formula; space group; functional; result
Ge2SiTi6; P-62m; r2SCAN meta-GGA; "plasma frequency 2.65 eV; rms Fermi velocity 3.09 ×10⁵ m/s; resistivity times mean free path 21.9 ×10⁻¹⁶ Ω m²; lowest plasma frequency 1.67 eV; highest plasma frequency 3.94 eV; resistivity times mean free path along best axis 9.59 ×10⁻¹⁶ Ω m²"
C7H7Cl2N; P2_1/c; r2SCAN+rVV10; "electrons per atom (filled shells, Cl 3p) 5.2; band centre from the valence band top (filled shells, Cl 3p) -2.04 eV"